Calculated properties

Q: What does HSE06 on r²SCAN geometries give for a Ga atom (with a share of the trapped electrons; neighbours O at 1.89, 1.90, 1.95 and 2.10 Å; nearest metal Ga at 2.38 Å; 1.45 Å from the defect) at an O vacancy with one H 3.9 Å away (charge -1; as H on metal; the missing O was bonded to 2 Ga and 2 Zn; the metals nearest to the vacant site are Ga at 1.4 Å, Ga at 1.7 Å, Ga at 2.1 Å, Ga at 3.0 Å and Ga at 3.6 Å) in Ga-Zn-O in the amorphous phase (Ga:Zn at. ratio 5:1) (remark: such values missed their lab check; a learned potential made the glass; metals trap two of the electrons; the sign means little, as η is near 1)?
A: The quadrupole coupling C_Q of ⁷¹Ga is -13.3 MHz and the field-gradient asymmetry η is 0.91.

Task: estimate the HSE06 on r²SCAN geometries result for a Ga atom (bonded to 4 O; 3.88 Å from the defect) at an O vacancy holding two H (charge +2; as one H on metal and a hydroxyl; the missing O was bonded to 2 Ga and 1 Zn; nearest metals Zn at 1.7 Å, Ga at 1.8 Å, Ga at 3.1 Å, Ga at 3.3 Å and Ga at 3.3 Å) in Ga-Zn-O in the amorphous phase (Ga:Zn at. ratio 2:1) (remark: such values missed their lab check; a learned potential made the glass; includes a lasting rearrangement of the glass).
Answer: quadrupole coupling C_Q of ⁷¹Ga 13.2 MHz

Task: estimate the HSE06 on r²SCAN geometries result for a Ga atom (bonded to 4 O; 3.14 Å from the defect) at an O vacancy (charge +2; the missing O was bonded to 3 Ga; nearest metals Ga at 2.0 Å, Ga at 2.2 Å, Ga at 2.6 Å, Ga at 3.1 Å and Ga at 3.4 Å) in amorphous Ga2O3 (remark: such values missed their lab check; a learned potential made the glass).
Answer: quadrupole coupling C_Q of ⁷¹Ga 12.6 MHz

Task: estimate the HSE06 on r²SCAN geometries result for a Ga atom (bonded to 4 O; 3.65 Å from the defect) at an O vacancy holding two H (charge 0; as two H on metals; the missing O was bonded to 3 Ga; nearest metals Ga at 2.1 Å, Ga at 2.3 Å, Ga at 2.9 Å, Zn at 3.0 Å and Ga at 3.2 Å) in amorphous In-Ga-Zn oxide (In:Ga:Zn = 1:4:1) (remark: such values missed their lab check; a learned potential made the glass; includes a lasting rearrangement of the glass).
Answer: quadrupole coupling C_Q of ⁷¹Ga -19.7 MHz